DFT results

When a Si dangling bond (backed by three C) with N in place of the Si near the interface of SiO2 on the polar faces of 4H-SiC (model 2) (0.8 Å into the 4H-SiC from its (0001) silicon-face interface with SiO2 (interface 1)) is calculated with HSE (remark: one site in one model; this method missed its lab check), the E(+1/0) − EV in terms of the 4H-SiC valence band edge is 0.80 eV.